Simulation summary

At the GGA-PBEsol level, Sc3TeSe (P2_1/m, monoclinic) shows an E_f of -1.1 eV per atom.
At the HSE level, Mg2Zn8Se2Te5S3 (Pm, monoclinic) (remark: doubtful: it includes the strain energy of another functional's geometry) shows an E_f of -0.8 eV per atom.
At the GGA-PBEsol level, NbRu6Al5 intermetallic (Immm, orthorhombic) shows an E_f of -0.6 eV per atom.
At the r²SCAN level, LuB2C2 (P4/mbm, tetragonal) shows an E_f of -0.5 eV per atom.
According to r²SCAN+D3(BJ), LaScH2I4 (C2/m, monoclinic) has an E_f of -1.5 eV per atom.
According to GGA-PBEsol, Mg6In8Ga intermetallic (R-3, rhombohedral) has an E_f of 0.0 eV per atom.
According to PET-OMat-S (machine-learned potential), Sc5RhAu4 intermetallic (P4/mmm, tetragonal) has an E_f of -0.8 eV per atom.
At the LDA level, Ra2AsI (R-3m, rhombohedral) (remark: doubtful: it includes the strain energy of another functional's geometry) shows an E_f of -1.5 eV per atom.